Crystal; Symmetry; System; Functional; Result
Nb2VB6; P6/mmm; -; DFT-r2SCAN; "D_calc 6.36 g/cm^3; signed distance to the hull of all other phases (positive above) 14 meV per atom; cohesive energy 6.83 eV per atom; DOS at E_F 0.35 per eV per atom"
hexagonal boron nitride; -; point defect Mn_B; the study of a defect (r2SCAN+rVV10, along one configuration coordinate); "full width at half maximum of the defect emission at 300 K 0.60 eV; defect electron-phonon coupling strength (Huang-Rhys S) 3.8"
TaNb4B6; Cmmm; -; DFT-r2SCAN; bulk elastic modulus 284 GPa
SrCaAg intermetallic; C2/m; -; DFT-r2SCAN; ΔE_f -0.20 eV per atom
Hf5N2 (hafnium nitride); C2/c; isolated Ir impurity; DFT-r2SCAN; "ΔH_sol(Ir) 0.57 eV; solution energy of Ir at the solubility limit 2.91 eV; ΔV_rel(Ir) 19.0 Å3"
La3NiIr2; Cmcm; -; DFT-r2SCAN; "G 22 GPa; Young's modulus E 60 GPa"
CaLa2Te4 (calcium lanthanum telluride); I-42d; -; r2SCAN+rVV10; "G 26 GPa; Young's modulus E 66 GPa"
RbAg2In3 intermetallic; Cmcm; -; DFT-r2SCAN; magnetic moment 0.00 μB per atom
BiIn4Te3 (bismuth indium telluride); I4/mmm; point defect Cl_i; r2SCAN+rVV10; "relaxation volume Ω_rel of an interstitial chlorine atom 51.2 Å3; ΔM_tot of the cell on adding one Cl atom 0.00 μB"
LaPt2Si2 (lanthanum platinum silicide); P4/nmm; (103) facet; DFT-r2SCAN; surface energy σ 1.31 J m-2
Cu2ScO4 (copper scandium oxide); C2/c; (11-1) facet; DFT-r2SCAN; surface energy σ 1.46 J m-2
InSnSb; P3m1; interstitial O; r2SCAN+rVV10; "binding energy of a single interstitial O atom 2.14 eV; relaxation volume Ω_rel of an interstitial oxygen atom 11.7 Å3; ΔM_tot of the cell on adding one O atom 0.00 μB"
MgBe2Te3; Cmc21; (010) surface; DFT-r2SCAN; surface energy σ 0.35 J m-2
HfTi5C3 (hafnium titanium carbide); C2/m; (001) facet; DFT-r2SCAN; WF 4.39 eV
Ba2Mn2Bi2O; P63/mmc; -; DFT-r2SCAN; magnetic moment 0.00 μB per atom
TaMnSi (tantalum manganese silicide); P-62m; -; DFT-r2SCAN; energy cost of the most favourable interchange of two atoms of different species 1.72 eV